Formula & Case & Theory & Remark & Change in adsorption energy relative to the clean surface (positive = weaker binding) [eV] \\
\hline
SiH4* on Mo(110) at an acac precoverage of 1.7 nm⁻² & 1.75 nm² cell, acac: acetylacetonate & rev-vdW-DF2 & this method missed its lab check on clean surfaces; the layer rearranges into a higher form than its reference, and a lower one may exist; an adsorbed state may be short-lived; it may split as it lands; the search may have missed a lower arrangement of the layer; the clean surface's cell may differ in width & 0.16 \\